- strontium molybdenum oxide (Sr4MoO6) (C2/c): r2SCAN+U and HSE06 highest longitudinal-optic (LO) polar mode frequency 593 cm^-1
- zinc indium aluminum oxide (Zn3InAlO6) (R3m): DFT-r2SCAN highest longitudinal-optic (LO) polar mode frequency 743 cm^-1
- calcium chromium vanadium oxide (Ca2CrVO7) (Cm): r2SCAN+U and HSE06 highest longitudinal-optic (LO) polar mode frequency 991 cm^-1
- Y3Au3Sb4 (I-43d): DFT-r2SCAN highest longitudinal-optic (LO) polar mode frequency 169 cm^-1